DFT results

NiZrO3 (R-3); r2SCAN; energy of formation: -2.63 eV per atom
Sr3HfZrO7 (I4mm); PBEsol; energy of formation: -3.33 eV per atom